First-principles data

MoSi3C4 (P3m1, #156), Al-on-Si substitution (site 3 of 3), 1 in 12
functional: r²SCAN+SOC
remark: doubtful: the average over energy may be far from the value at the Fermi level itself, and can even change the other way
N(E) within ~0.4 eV of E_F: 0.267 states/eV per atom

TaNbW2S8 (Imm2, #44), neutral S monovacancy (site 2 of 4), 24-atom cell
functional: r²SCAN
N(E) within ~0.4 eV of E_F: 0.225 states/eV per atom